Formula	Space group	System	Method	Remark	Result
C_i near the SiO2/4H-SiC interface on the polar c-plane faces	-	1.0 Å into the amorphous SiO2 from interface 1, the Si face, (0001), of 4H-SiC against SiO2, bonded to 1 H + 1 O + 1 Si at charge +2, bonded to 1 O + 3 Si at charge -2	hybrid DFT (HSE06)	one site in one model; the defect moves or rebonds away from this site; this method missed its lab check	defect level (+2/0) above EV of 4H-SiC 0.24 eV; (+2/0) level below EC of 4H-SiC 2.89 eV; trap energy ET − EV for the +2/0 transition, with respect to the a-SiO2 valence band 2.47 eV; (+2/0) charge transition level below the CBM of amorphous SiO2 5.01 eV
gaseous Ga(NCO)2	-	name: bis(isocyanato)gallium	ωB97X-D3(BJ)	-	zero-point energy 0.722 eV; lowest harmonic vibrational frequency 40 cm^-1; highest harmonic frequency 2344 cm^-1
WC	P-6m2	free-standing 0.71 nm thick (0001) film, 5 atomic layers, both faces W-terminated	DFT (r2SCAN)	-	g(EF), electronic density of states per atom at the Fermi level 0.296 states/(eV atom)
gaseous OH⁺	-	cation of: hydroxyl radical	ωB97M-V//ωB97X-D3(BJ)	-	ground-state multiplicity 3
cubic yttrium oxide	-	interstitial nitrogen (N_i)	hybrid DFT (HSE06)	a lower state may be missing; the host's gap may be too narrow; this method missed its lab check	(3+/2+) thermodynamic transition level above the valence band edge 0.76 eV; (3+/2+) thermodynamic transition level below the conduction band edge 4.90 eV; (2+/0) thermodynamic transition level above the valence band edge 2.01 eV; (2+/0) thermodynamic transition level below the conduction band edge 3.65 eV; acceptor ionization energy (0/-) 3.00 eV; (0/-) thermodynamic transition level below the conduction band edge 2.66 eV
TaCl* + NH3* formation from Ta(NH3)Cl* on the (10-11) plane of ε-TaN with a terminating N layer	-	-	rev-vdW-DF2	this method puts whole depositions too far uphill	ΔEr (each adsorbed species calculated separately) -0.40 eV
the reaction Hf(cyclo[CCHCHCHCH])* → Hf* + cyclo[CCHCHCHCH]* on Si-terminated HfSi(210) (axes b < c < a)	-	-	harmonic transition-state theory on RPBE//rev-vdW-DF2	-	decadic logarithm of the forward rate coefficient in s⁻¹ at 200 °C -13.6; decadic logarithm of the forward rate coefficient in s⁻¹ at 300 °C -8.8; decadic logarithm of the forward rate coefficient in s⁻¹ at 400 °C -5.5; log10 of the site-normalized backward rate constant in s⁻¹ at unit coverages, 300 °C 2.6
Si40O70 model of amorphous SiOₓ with x = 1.75	-	reaction Si-O + H2O → Si-OH + H-O of one molecule with one Si-O bond, scission of a representative 1.62 Å bond, with 4 O around the attacked silicon and 2 Si subtending 127° at the leaving oxygen	rev-vdW-DF2 on r²SCAN+rVV10 geometries	not checked against measurements; the glass is a bond-switching model	reactant complex energy with respect to the isolated molecule and the empty glass -0.35 eV
homolytic Mn–allyl bond cleavage in gas-phase Mn(allyl)	-	-	r²SCAN-D4//ωB97X-D3(BJ)	not checked against measurements	bond strength (BDE, 0 K) 1.54 eV
Mo(110) (clean surface)	-	HfCl4 adsorbed on a full inhibitor layer of butanethiol (bound by BuSH → C4H9S* + ½ H2; 5.9 per nm²), 1.54 nm² slab cell, gas phase at 10 Pa	transition-state theory on rev-vdW-DF2//r²SCAN+rVV10	not checked against measurements; with estimated vibrations	base-10 logarithm of the equilibrium fractional coverage of the intact adsorbate at 250 °C, without reactions -10.7
the aqueous cleavage of the Ge-Si bond of GeF3-SiH3 (a cluster model of SiGe) by F⁻	-	3 further explicit waters, etchant at 1 mol/L, associative path	LC-ωPBE-D3(BJ)/SMD//B3LYP-D4	this method missed its lab check	Gibbs free energy of association of the separated reactants into the reactant complex at 25 °C 46.2 kJ mol⁻¹; ΔG(INT1, adduct) at 25 °C relative to separated reactants -7.2 kJ mol⁻¹; ΔG‡(TS2) with respect to the separated reactants for Ge–O bond formation at 25 °C 4.1 kJ mol⁻¹; G_rel of intermediate 2 (adduct, 25 °C, reference: reactants at infinite separation) 3.0 kJ mol⁻¹; Gibbs free energy of the third transition state (Ge–Si cleavage with 2 H transfers) relative to the separated reactants at 25 °C 156.2 kJ mol⁻¹; ΔG of the product complex vs. separated reactants (25 °C) -30.0 kJ mol⁻¹
aqueous reaction Si(NH2)2NH(SiH2NH)3 (ring cluster model of silicon nitride) + HF with Si–N cleavage at Si(NH2)2-NH	-	associative attack at 1 molar etchant, with 3 more water molecules included explicitly	ωB97M-V/SMD//B3LYP-D4	this method missed its lab check; in ωB97M-V/SMD it lies below a neighboring minimum, so is no barrier from that side	G(TS2, 2 H transfers) − G(separated reactants) at 25 °C 9.1 kJ mol⁻¹; Gibbs free energy of the fourth transition state (Si-N bond cleavage) relative to the separated reactants at 25 °C 3.4 kJ mol⁻¹
hydroxylated α-Al2O3(0001) surface with 15.3 bridging OH groups per nm²	-	C atom (bonded to 2 H, and to O of the surface) of intact adsorbed CH2, surface coverage 0.73 nm⁻²	r²SCAN on r²SCAN+rVV10 geometries	at best metastable, as a reacted form is lower	ground-state q_Bader(C) -0.03 e; Bader charge of C with the core hole (hole charge included) -0.60 e; screening electrons gained by the adsorbate with the core hole (Bader count, which overstates charge transfer) 0.59
hcp Ru(11-20) roughened by 0.25 monolayer of its own atoms on random lattice sites	-	2-sample average, 80 Å² lateral cell	LAK + Boltzmann transport	the same calculation in r2SCAN missed its lab check	diffuse scattering fraction 1 - p (0 for specular scattering) 0.785; surface-scattering contribution to the resistivity–thickness product per surface, thick-film limit, averaged over current directions 6.03 μΩ cm nm; one surface's contribution to (ρ − ρ0)d in a thick film with current along [0001] 3.19 μΩ cm nm; one surface's contribution to (ρ − ρ0)d in a thick film with current along [1-100] 8.87 μΩ cm nm
parallel bilayer of ZrSe2 on GaSe midway between AbbA BcA and AbbA CaB stacking	-	atomic planes listed from the bottom, A/B/C for anions, layers strained to share one in-plane unit cell	HSE06-D3(BJ) on r²SCAN+rVV10 geometries	not checked against measurements	electrostatic potential offset between vacuum plateaus (top minus bottom) -35.8 mV
Ni2VAl	Fm-3m	r2SCAN structure	DFT-PBEsol	the lattice has imaginary phonons at 295 K in one or more functionals	ballistic conductance per unit area across the (001) plane 0.700 ×10¹⁵ S/m²; ballistic conductance per unit area across the (110) plane 0.729 ×10¹⁵ S/m²; ballistic conductance per unit area across the (111) plane 0.750 ×10¹⁵ S/m²
CH2CHNH2 adsorbed on Ni/Si-terminated NiSi(010) (axes b < a < c)	-	-	RPBE//rev-vdW-DF2	the same calculation in rev-vdW-DF2 missed its lab check	chemisorption or physisorption energy (negative if bound) -1.35 eV; formation energy taking CH4(g), NH3(g) and H2(g) as reference states 1.67 eV
amorphous InGaO_x (In/Ga = 1/1)	-	Ga atom (bonded to 6 O; 3.74 Å from the defect) at an O vacancy holding one H (charge -1; as H on metal; the missing O was bonded to 3 In and 1 Ga; nearest metals Ga at 1.7 Å, In at 1.8 Å, In at 2.5 Å, Ga at 3.6 Å and Ga at 3.7 Å)	HSE06 on r²SCAN geometries	such values missed their lab check; a learned potential made the glass; metals trap two of the electrons, and in HSE06 such forms are almost never as stable as charge +1	gallium-71 quadrupolar coupling C_Q -15.2 MHz
a-InGaZnO4 at a low density of 5.24 g/cm³	-	In atom (bonded to 5 O; 3.39 Å from the defect) at an O vacancy holding two H (charge +2; as one H on metal and a hydroxyl; the missing O was bonded to 2 Ga and 2 Zn; nearest metals Ga at 1.8 Å, Ga at 1.9 Å, Zn at 2.6 Å, Zn at 3.4 Å and Zn at 3.6 Å)	DFT (r2SCAN)	not checked against measurements; a learned potential made the glass; includes a lasting rearrangement of the glass; without the cell's charged background, about 0.2 eV higher per unit of positive charge; with the core hole its sign may differ	In 1s XPS binding energy shift (initial-state approximation) referenced to the mean of all In sites in the defect-free film 0.00 eV; ΔEB(In 1s, initial state) with respect to the same site in the defect-free cell 0.21 eV
zb-ZnO:Li,Ga with Li on 4.17% and Ga on 4.17% of cation sites	-	unstressed, disorder represented by a single Zn44Li2Ga2O48 quasirandom cell	r²SCAN+rVV10	-	effective number of nearest neighbors of Zn 4.0; average length of bonds to Zn 1.964 angstrom; effective number of nearest neighbors of Ga 4.0; average length of bonds to Ga 1.860 angstrom; effective number of nearest neighbors of Li 3.9; average length of bonds to Li 1.952 angstrom
the gas-phase reaction Zr(MeCp)2Me(OMe) + H2O → Zr(MeCp)2(OH)(OMe) + CH4	-	-	transition-state theory on ωB97M(2)//PBE0-D3(BJ)	not checked against measurements; the barrier from the reactants' complex may be much higher	log10 of the effective first-order rate constant in s⁻¹ for 100 Pa of coreactant at 200 °C -3.7; log10 of the effective first-order rate constant in s⁻¹ for 100 Pa of coreactant at 300 °C -2.7; log10 of the effective first-order rate constant in s⁻¹ for 100 Pa of coreactant at 400 °C -2.0
bare Cu(111) slab	-	surface Cu atom (bonded to 9 Cu, and to Cl of the adsorbate; level with the adsorbate-free surface's top heavy atom; one of 7 alike) beside the adsorbed product of the step MoCl5 → MoCl4* + Cl*, surface coverage 1.14 nm⁻²	PBEsol ΔSCF on r²SCAN+rVV10 geometries	its lab check passed, but had no case like this; the product may have lower forms	binding energy of the Cu 2p3/2 photoemission line (zero at the Fermi level, calibrated using one measured line) 932.62 eV; Cu 2p3/2 CLS relative to the substrate component -0.19 eV
porous OSG low-k dielectric (SiCOH) with Si:CH3 = 3:2 (represented by Si27C18O45H54)	-	reaction Si-O + H2 → Si-H + H-O of one molecule with one Si-O bond, scission of a representative 1.61 Å bond, with 4 O around the attacked silicon and 2 Si subtending 143° at the leaving oxygen	r²SCAN+rVV10	the glass is a bond-switching model	calculated Eg (Γ point, unreacted cell without the molecule) 6.22 eV; calculated Γ-point electronic gap of the cell in the initial state (molecule in place, not yet reacted) 6.24 eV; calculated Γ-point band gap of the cell at the transition state 5.32 eV; calculated supercell band gap at Γ in the product state 6.18 eV
XeF2/Ge(100)-p(2×2), clean surface with buckled dimers	-	coverage 0.78 per nm², reacted: split into Xe (unbound) and 2 × F (on Ge), 2 Xe-F bonds opened	RPBE-D3//r²SCAN+rVV10	the same calculation in r2SCAN+rVV10 missed its lab check	reaction energy for chemisorption from the gas, with reaction at the surface (negative = exothermic) -5.54 eV